{"compound": "hydroxylated (001) surface of monoclinic HfO2 with 7.6 bridging OH groups per nm²", "system": "Cl atom (in AlCl2; bonded to Al, and to Hf of the surface; accepting an H bond from O) of the adsorbed product of the step O-H* + AlCl3 → O-AlCl2* + HCl, surface coverage 0.95 nm⁻²", "method": "r2SCAN ΔSCF on r2SCAN+rVV10 geometries", "remark": "its lab check passed, but had no case like this; the product may have lower forms", "BE(Cl 2p3/2) relative to E_vac of the surface prior to adsorption (single-line experimental calibration) [eV]": 203.78}